According to BLYP, the (100) surface of ZrWCoSi2 (space group I-4m2) (3.7 Å film) has a net magnetic moment μ of 0.00 μB/atom. According to PBEsol, a (110) slab of lithium calcium iodide Li$_{2}$CaI$_{4}$ (space group C2/m) (17.3 Å film) has an electron affinity of 2.78 eV. At the PBEsol level, CoAl (space group P213) shows a length of lattice vector a of 4.544 Å, a density of 6.084 g/cm3, a mean nearest-neighbor separation of 2.357 Å and a shortest interatomic distance d$_{min}$ of 2.357 Å. Experiment gives CoAl (Pm-3m) a density of 6.04 g/cm³. According to MACE-MPA-0 (machine-learned potential), intermetallic NiHf (space group P31m) has a V/N of 16.2 A^3/atom. At the LDA level, As substituting for Se (next to 1 Mn and 2 P) in MnPSe4 (space group C2/m) (1 in 24) shows a N(E) within ~0.4 eV of E$_{F}$ of 0.363 states/eV per atom, a spin polarization P close to the Fermi level of -2.44 %, a total spin moment per cell of 13.77 μ_B and a largest atomic spin magnetic moment of 3.127 μ_B. At the r²SCAN level, the (010) surface of Ta3W2Mo (space group Cmmm) (6.8 Å film) shows a mean nearest-neighbor separation of 2.757 Å, a film thickness (nucleus to nucleus) of 4.491 Å and a shortest interatomic distance d$_{min}$ of 2.749 Å. According to r²SCAN, intermetallic Nb$_{3}$Ru$_{4}$In (space group R$\bar{3}$m) has a N(E) within ~0.4 eV of E$_{F}$ of 0.980 states/eV per atom. According to r²SCAN, the neutral Co$_{Mn}$ defect in intermetallic V$_{2}$MnCo$_{9}$ (space group P4/mmm) (48-atom cell, from the pure elements) (remark: doubtful) has an energy of formation of -0.07 eV. According to HISS+SOC, a free-standing 2D crystal of rhombohedral diarsenic tritelluride (3 layers) has an ionisation energy of 4.94 eV. At the r2SCAN+D3(BJ) level, the Bi$_{Mo}$ defect (next to 6 S) in TiMoS$_{3}$Te (space group P3m1) (1 in 6) shows a N(E) within ~0.4 eV of E$_{F}$ of 0.418 states/eV per atom. At the r2SCAN+D3(BJ)-ATM level, BaRuV2O8 (space group P-3m1) (remark: doubtful: it includes the strain energy of another functional's geometry) shows an E$_{form}$ of -2.39 eV per atom. At the HISS level, a free-standing 2D crystal of bismuth thiobromide (BiSBr) (space group P2$_{1}$/m) (5 layers) shows an ionisation energy of 7.22 eV. According to PET-OMat-S+D3(BJ) (machine-learned potential), ordered InSe$_{0.5}$S$_{0.5}$ (space group P6$_{3}$mc) has an elastic constant C$_{44}$ of 10.92 GPa and a Voigt-Reuss-Hill Poisson ratio ν$_{VRH}$ of 0.281. At the PBEsol level, a (100) slab of lead tin telluride PbSn$_{2}$Te$_{3}$ (space group Immm) (4.5 Å film) shows an ionisation energy of 4.43 eV. At the MACE-MPA-0 (machine-learned potential) level, a neutral Pd vacancy (next to 4 Hf and 8 Pd) in HfFePd6 (space group P4/mmm) (32-atom cell, from the pure elements) shows an energy of formation of 2.01 eV. At the PBEsol level, the (11-20) surface of Sr2SbBr (space group R-3m) (9.5 Å film) shows an electron affinity of 2.87 eV.